Q: What does DFT-r2SCAN give for Ca2RhSbO6 [P2_1/c, monoclinic]?
A: The 4d orbital population per Rh atom (occupied states) is 7.3, the DOS-weighted average of E − E_VBM over occupied Rh 4d states is -2.35 eV, the 5s orbital population per Sb atom (occupied states) is 0.7, the DOS-weighted average of E − E_VBM over occupied Sb 5s states is -9.39 eV, the 5p orbital population per Sb atom (occupied states) is 1.1 and the DOS-weighted average of E − E_VBM over occupied Sb 5p states is -6.12 eV.

Task: estimate the DFT-r2SCAN result for AgZnGaS3 [Cm].
Answer: average net Bader charge per Ag atom 0.43 e, average net Bader charge per Zn atom 0.97 e, average net Bader charge per Ga atom 1.33 e and average net Bader charge per S atom -0.91 e